## GeSb2Se4, sheet, two layers, parallel, Se over Se
r²SCAN+rVV10 results
lattice constant a: 3.968 Å
mean distance to the nearest neighbour: 2.763 Å
height between the outermost atoms: 24.64 Å
spacing of the two layers' centres: 14.17 Å